Simulation summary

When triclinic Ca₄ZnHg₃As₄ [P1] is calculated with DFT (LDA) (remark: doubtful: the gap is so narrow that the bands may be inverted), the reciprocal of the direction-averaged inverse hole effective mass is 0.400 m0.
When chalcopyrite BeGeN₂ is calculated with MS1, the reciprocal of the direction-averaged inverse hole effective mass is 0.545 m0.
We ran DFT (r2SCAN) on monoclinic CsRbLi₂BrCl₃ [Cm] (remark: doubtful) and found that its reciprocal of the direction-averaged inverse hole effective mass is 2.074 m0.
When rhombohedral SbAsP₆ [R3] is calculated with DFT (r2SCAN) (remark: doubtful), the reciprocal of the direction-averaged inverse hole effective mass is 0.612 m0.